Simulation summary

* Cu2Ti5O12 (P21/c), element: Cu: r²SCAN+U+rVV10 Vzz(Cu) -19.77 10²¹ V/m², asymmetry parameter of the electric field gradient at the copper site 0.10, ⁶³Cu quadrupole coupling constant 105.17 MHz, ⁶³Cu NQR frequency 52.67 MHz